zinc-blende BP (F-43m), Mo on B's site, charge +1, 2 unpaired electrons, no free-carrier scattering, 1e20 defects/cm³ / HSE06 (partly with r2SCAN force constants) + T-matrix and Boltzmann transport (remark: the same calculation in r2SCAN missed its lab check on dopants that give free carriers; leaves out scattering by the defect's spin or reorientation; from a small supercell, whose images affect the defect strongly) / phonon thermal conductivity degradation (T = 300 K): 75 % / 1/κ$_{defective}$ − 1/κ$_{pristine}$ at 300 K: 5.6 m K/kW
otherwise H-terminated Si(110), reaction Si2H5* → SiH* + SiH4(g) (elimination from an adsorbed fragment; the group's SiH3 leaves with one of its own H atoms) at two bonded surface atoms (Si-Si2H5 and Si-H), lateral cell area of 1.25 nm² / r2SCAN+rVV10 (remark: not checked against measurements; no saddle was found) / barrier height: 2.15 eV
gas-phase dissociative electron attachment e⁻ + AlH2(NHtBu) → AlH(NHtBu)⁻ + H / r2SCAN-D4//ωB97X-D3(BJ) (remark: not checked against measurements) / 0 K thermochemical limit for the reaction: 2.57 eV
β-Si3N4 (P63/m), Mg on Si's site next to a vacancy of N, charge -2, spin 1/2, on the N site with 3 Si at a mean 1.73 Å, about Cs symmetry, nucleus: N with 3 Si at 1.72 to 1.78 Å, 1.78 Å from the atom with the most spin / HSE06 / isotropic part of the nitrogen-14 hyperfine tensor: 7.94 MHz / dipolar hyperfine coupling T of ¹⁴N (A∥ = A$_{iso}$ + 2T): 0.62 MHz / ¹⁴N NQCC: -2.36 MHz / nuclear quadrupole coupling asymmetry η: 0.06 / integrated spin magnetization in the atom's Voronoi volume: 0.011 electrons / s-orbital spin population in the atom's PAW sphere: 0.002 electrons
O vacancy close to the interface between SiO$_{2}$ and the underlying Si$_{3}$N$_{4}$, at a depth of 2.7 Å in amorphous SiO$_{2}$ from interface 1, 2-fold coordinated by Si / HSE06 (remark: one site in one model; this method missed its lab check) / unrelaxed trap level (+2 → +1, initial-state geometry) above the valence band top of amorphous Si$_{3}$N$_{4}$: 3.41 eV / Franck-Condon relaxation energy in charge state +1 after the vertical transition from +2: 2.59 eV / mass-weighted displacement ΔQ between charge states +2 and +1: 4.3 amu^½ Å
free-standing ZrO$_{2}$ slab (parent phase: non-polar orthorhombic Pbcn, orientation: (100), cation layers: 6), top and bottom surfaces each with 1 H$_{2}$O added per 29 Å², Miller indices of the 5.0 × 5.6 × 5.2 Å cell / one-shot HSE06 on r2SCAN+rVV10 orbitals and geometries (remark: not checked against measurements) / energy of the uncleaved crystal above the bulk monoclinic phase (space group P21/c): 108.6 meV per cation
bare monoclinic HfO2(-111), surface O atom (bonded to 2 Hf, and to Hf of the adsorbate; 0.1 Å above the adsorbate-free surface's top heavy atom) beside intact adsorbed Hf(NEtMe)4, coverage 0.76 per nm² / r2SCAN ΔSCF on r2SCAN+rVV10 geometries (remark: its lab check passed, but had no case like this) / O 1s XPS peak position on a binding-energy scale zeroed at the adsorbate-free surface's vacuum level and calibrated with one measured line: 534.82 eV / O 1s CLS relative to the substrate component: -0.66 eV / initial-state contribution to the O 1s core-level shift relative to the substrate peak: -0.66 eV / ΔBE_final(O 1s) vs. substrate peak: 0.00 eV
breakup of surface-bound CCN into adsorbed CN and a C adatom on the Si-terminated (011) face of IrSi (unit cell edges b < a < c) / rev-vdW-DF2 (remark: this method missed its lab check) / activation energy from the adsorbed reactant: 1.61 eV
F_O in amorphous In-Ga-Zn-O (In:Ga:Zn = 3:1:1), averaged over sites, Fermi level at E$_{C}$, chemical potentials from ½F$_{2}$ and ½O$_{2}$ / HSE06 (relaxed in HSE06) (remark: a learned potential made the glass; not checked against measurements; the sites that gave a value needn't be typical; some sites trap no further electrons; some of its traps are shallow in r2SCAN, and may ionise in a larger cell) / ΔE$_{f}$ (charge -1): 0.60 eV
single gas-phase pair of neutral C and Ti atoms, lowest-lying state found, rV(r)/(Z_1Z_2) in atomic units / scalar-relativistic r2SCAN (remark: not checked against measurements; r2SCAN's free Ti atom has a configuration that isn't the lowest in CCSD(T)) / V(r)/[Z₁Z₂e²/(4πε₀r)] at a separation of 1.2 Å: 0.00134 / V(r)/[Z₁Z₂e²/(4πε₀r)] at a separation of 1.3 Å: -0.000666 / V(r)/[Z₁Z₂e²/(4πε₀r)] at a separation of 1.4 Å: -0.00201
amorphous In-Ga-Zn oxide (In:Ga:Zn = 2:1:2), O atom (bonded to 1 In, 1 Ga and 1 Zn; to 1 In, 1 Ga and 2 Zn without the defect; 3.17 Å from the defect) at an O vacancy holding one H (charge +1; as H on metal; the missing O was bonded to 3 In and 1 Zn; nearest metals Zn at 1.8 Å, In at 2.2 Å, In at 2.4 Å, In at 2.6 Å and In at 3.2 Å) / r2SCAN (remark: such values missed their lab check; a learned potential made the glass) / ¹⁷O quadrupolar coupling constant C_Q: -3.69 MHz / asymmetry parameter of the nuclear quadrupole interaction: 0.64
the reaction Ir(C2H5)(CO)3* → Ir(C2H4)(CO)3* + H* on Al/Ir-terminated IrAl(110) / harmonic transition-state theory on rev-vdW-DF2 (remark: this method missed its lab check on barriers) / log₁₀ of the forward rate constant k$_{f}$ (s⁻¹) at 200 °C: 4.7 / log₁₀ of the forward rate constant k$_{f}$ (s⁻¹) at 300 °C: 6.0 / log₁₀ of the forward rate constant k$_{f}$ (s⁻¹) at 400 °C: 7.0 / lg(k$_{rev}$/s⁻¹) at 300 °C, site-normalised, unit coverages: 2.3
capture of a free electron by vapor-phase Mo(CF$_{3}$)Cl$_{5}$ with dissociation to MoCl$_{5}$⁻ + CF$_{3}$ / r2SCAN-D4//ωB97X-D3(BJ) (remark: not checked against measurements) / 0 K thermochemical limit for the reaction: -3.37 eV
rhodium aluminide (RhAl) (Pm$\bar{3}$m), free-standing (110) slab, 0.63 nm thick,, 3 atomic layers thick, top surface covered by an ordered hydrogen overlayer at 8 atoms nm⁻², T = 300 K, current ∥ [001] / PBEsol on rescaled r2SCAN geometries (remark: not checked against measurements) / width-normalized ballistic conductance at ΔE$_{F}$ = -0.2 eV: 6.49 G₀/nm / width-normalized ballistic conductance at ΔE$_{F}$ = -0.1 eV: 6.27 G₀/nm / width-normalized ballistic conductance at ΔE$_{F}$ = +0.1 eV: 6.05 G₀/nm / width-normalized ballistic conductance at ΔE$_{F}$ = +0.2 eV: 5.84 G₀/nm
reaction Ru(C2H5)Cp(CO)2* → Ru(CH3CH)Cp(CO)2* + H* on Ru(10-11) / harmonic transition-state theory on RPBE//rev-vdW-DF2 / log₁₀ of the forward rate constant k$_{f}$ (s⁻¹) at 200 °C: 9.4 / log₁₀ of the forward rate constant k$_{f}$ (s⁻¹) at 300 °C: 10.1 / log₁₀ of the forward rate constant k$_{f}$ (s⁻¹) at 400 °C: 10.6 / lg(k$_{rev}$/s⁻¹) at 300 °C, site-normalised, unit coverages: -2.6 / log10 of the reactive uptake coefficient per gas-surface collision at T = 300 °C: -3.7
amorphous SiO2 with 4.1 OH per nm², etch step (*O)SiCl3 + HF(g) → *OH + SiCl3F(g) (HF breaking the last Si-O back bond; once the site has reacted with 2 HCl), at the Si that starts bonded to O at 1.61, Cl at 2.01, Cl at 2.03 and Cl at 2.04 Å, whose 1.61 Å bond breaks, 1.45 nm² cell / transition-state theory on HSE06-D3(BJ)//r2SCAN+rVV10 with a CCSD(T) cluster correction (remark: r2SCAN+rVV10 missed its lab check on barriers; one patch of a glass that a learned potential made; one site of one small amorphous model; the surface is metastable, as it has a lower form) / common logarithm of the rate in s⁻¹ per empty site for crossing the barrier from the gas at 1 Torr and 25 °C: -14.5 / common logarithm of the rate in s⁻¹ per empty site for crossing the barrier from the gas at 1 Torr and 250 °C: -7.3 / common logarithm of the rate in s⁻¹ per empty site for crossing the barrier from the gas at 1 Torr and 600 °C: -3.4 / log base 10 of the per-second reaction rate constant of the adsorbed species at 25 °C: -13.8 / log base 10 of the per-second reaction rate constant of the adsorbed species at 250 °C: -2.6 / log base 10 of the per-second reaction rate constant of the adsorbed species at 600 °C: 3.3
third intermediate in the aqueous cleavage of the Si-N bond of Si(NH2)2F-NHSiH3 (a cluster model of silicon nitride) by HF, 4 further explicit waters, etchant at 1 mol/L, associative path; at this point: adduct / B3LYP-D4/C-PCM / silicon–nitrogen separation along the bond to the leaving group: 1.782 angstrom / length of the new Si-O bond: 1.762 angstrom / ∠(new bond, bond to LG): 91 degrees
amorphous indium gallium zinc oxide with an atomic ratio of In:Ga:Zn = 2:1:1, Ga atom (bonded to 4 O; 3.63 Å from the defect) at an O vacancy holding two H (charge 0; as two H on metals; the missing O was bonded to 3 In and 1 Zn; nearest metals In at 2.0 Å, In at 2.2 Å, In at 2.3 Å, Zn at 3.1 Å and Ga at 3.6 Å) / r2SCAN (remark: such values missed their lab check; a learned potential made the glass) / ⁷¹Ga quadrupolar coupling constant C_Q: 18.3 MHz / asymmetry parameter of the nuclear quadrupole interaction: 0.17
bimolecular gas-phase addition step SiH$_{4}$ + WO$_{2}$Cl$_{2}$ → W(SiH$_{3}$O)(OH)Cl$_{2}$ / ωB97X-D3(BJ) / reaction entropy change ΔS at 298 K and a pressure of 1 bar: -91.9 J/(mol K) / zero-point energy correction to the reaction enthalpy: 12.2 kJ mol⁻¹
Mo(110)-(2×1) with 0.5 ML of O in threefold hollow sites, C atom (bonded to H and 2 C; C-C 1.37 to 1.44 Å; one of 2 alike) of intact adsorbed MgCp2, adsorbate coverage of 0.89 per nm² / RPBE ΔSCF on r2SCAN+rVV10 geometries (remark: not checked against measurements; partly dissociated, with a bond stretched by over 18%) / core-level C 1s binding-energy shift (relative to C bonded to H, 2 C and Mg in gaseous MgCp2, after adding the adsorbate-free surface's work function): -1.00 eV
slab model of the monoclinic HfO$_{2}$ ($\bar{1}$11) surface (P21/c, free-standing, 6 cation layers), 2×1 cell, bare, doped with 1 Si for Hf per 87 Å² cell, dopants in the middle layers / r2SCAN+rVV10 (remark: not checked against measurements) / Si substitution energy referenced to α-cristobalite (taken up) and monoclinic HfO$_{2}$ (given off): 2.314 eV per Si / doping-induced change in vacuum-level offset (absolute value): 0.24 eV
alpha-Al2O3 (R-3c), Cl on O's site next to a vacancy of O, in its lowest form at each charge / r2SCAN (remark: the pair may not be bound; the supercell may bias an open shell's anisotropy; not checked against measurements) / lowest principal elastic dipole moment at charge +2 and E$_{F}$ = E$_{v}$ (positive sign: defect expands the lattice): 10.8 eV / intermediate principal component of the defect elastic dipole in charge state +2, Fermi energy at the valence-band maximum, positive for a defect that expands the host: 20.1 eV / highest principal component of the elastic dipole tensor, P$_{max}$ (charge state +2, Fermi level at the valence band maximum, positive for expansion of the host): 33.7 eV
Cu(111)-supported Sn3 cluster, most stable horizontal arrangement / r2SCAN+rVV10 / shortest intracluster Sn–Sn distance: 3.06 angstrom / minimum distance to surface Cu atoms: 2.56 angstrom / cluster charge by Bader (QTAIM) partitioning: 0.59 e / sum of the Hirshfeld spin moments of the cluster atoms: 0.0 Bohr magnetons / adhesion energy relative to the free cluster frozen in its supported geometry (positive = bound): 6.35 eV
a-In$_{2}$O$_{3}$, In atom (bonded to 5 O at 2.02 to 2.49 Å), melt-quench model no. 1, without defects / LAK on r2SCAN geometries (remark: such values missed their lab check, which had only other elements; a learned potential made the glass) / ¹¹⁵In quadrupolar coupling constant C_Q: -231 MHz
clean W(110) surface, reaction Hf(MeCp)2Me(OMe) → C14H19HfO* + H* (by C-H scission; Hf(MeCp)2Me(OMe) = methoxo(methyl)bis(methylcyclopentadienyl)hafnium) at a full inhibitor layer of acetic acid (bound by AcOH → C2H3O2* + ½ H2; 7.4 per nm²), 1.48 nm² slab cell, gas phase at 10 Pa / transition-state theory on r2SCAN+rVV10 (remark: not checked against measurements; from a constrained structure, not a true saddle; the inhibitors move aside, over an unknown barrier; with estimated vibrations) / Arrhenius activation energy E$_{a}$ with the adsorbed state as initial state, T = 250 °C: 4.52 eV / log₁₀ of the Arrhenius prefactor for the surface reaction starting from the adsorbed state, in s⁻¹, at 250 °C: 10.7 / log10 of the rate constant from the adsorbed state in s⁻¹ at 250 °C: -32.8 / log10 of the reaction probability at 250 °C: -46.4
amorphous In-Ga-Zn oxide (In:Ga:Zn = 5:1:3), Zn atom (with a share of the trapped electrons; neighbours O at 2.00, 2.05 and 2.46 Å; nearest metal Zn at 2.51 Å; 1.84 Å from the defect) at an O vacancy (charge 0; the missing O was bonded to 2 In and 2 Zn; nearest metals Zn at 1.7 Å, Zn at 1.8 Å, In at 2.4 Å, In at 2.7 Å and Zn at 2.7 Å) / LAK on r2SCAN geometries (remark: such values missed their lab check; a learned potential made the glass) / nuclear quadrupole coupling constant C_Q of ⁶⁷Zn: 31.4 MHz / asymmetry parameter of the nuclear quadrupole interaction: 0.64
HCl adsorbed on Ni/Si-terminated NiSi(111) / RPBE//rev-vdW-DF2 (remark: the same calculation in rev-vdW-DF2 missed its lab check) / ΔE$_{ads}$ (negative for stable adsorption): 0.04 eV
a-In-Zn-O (cation ratio In:Zn = 1:1), Zn atom (bonded to 4 O at 1.93 to 2.06 Å), melt-quench model no. 3, without defects / r2SCAN (remark: such values missed their lab check; a learned potential made the glass) / nuclear quadrupole coupling constant C_Q of ⁶⁷Zn: -15.0 MHz / asymmetry parameter of the nuclear quadrupole interaction: 0.48
tetragonal (P42/nmc) ZrO2 with La on 6.25% of the cation sites and compensating vacancies on 1.56% of the O sites, clamped to the polar phase's (111) plane at +1% biaxial strain, in its own lowest orientation, one quasi-random Zr30La2O63 cell / r2SCAN (remark: not checked against measurements; the tetragonal cell is distorted, and is tetragonal only on average) / mean optical dielectric constant: 4.97
elementary step *NH → *H + *N on Rh(111) / rev-vdW-DF2 / N-H bond length in the transition state (breaking bond): 1.46 angstrom / TS imaginary mode frequency with a frozen slab (absolute value): 1135 cm⁻¹ / total net Bader charge of the adsorbed species in the TS geometry: -0.55 e / ZPE(TS) − ZPE(reactant state): -0.16 eV
H-decorated O vacancy near the interface of amorphous Al$_{2}$O$_{3}$ on amorphous InGaZn$_{4}$O$_{7}$, 0.2 angstroms inside the InGaZn$_{4}$O$_{7}$ (amorphous) from interface 2 / HISS (remark: one site in one model; the passivant doesn't stay bonded at the defect; includes a wider rearrangement of the stack; not checked against measurements) / binding energy of H relative to a free H atom (positive if bound), charge state +1 before and after binding: 3.63 eV / dissociation energy for release of a free H atom, E$_{F}$ = E$_{CBM}$ of a-InGaZn$_{4}$O$_{7}$: 2.64 eV
gaseous ScCl2(SMe) / PBE0-D3(BJ) / r$_{min}$(Sc–Cl), centre to ligand: 2.280 angstrom / maximum centre–ligand Sc–Cl bond distance: 2.291 angstrom / distance from the central Sc to the ligand S atom: 2.347 angstrom / central Sc atomic charge from intrinsic atomic orbitals: 1.26 e / Bader charge of the central Sc atom: 1.95 e